Calculated properties

With r2SCAN+rVV10, we obtain for Br2 Cl2 Co1 Li2 [Cmmm] a formation energy of -1.5 eV per atom. With r2SCAN, we obtain for Heusler Ru2TaGa [Fm-3m] a ratio of the density of states at the Fermi level to its mean on the emptier side of 0.060 and a mean density of states on the emptier side of 0.24 per eV per atom.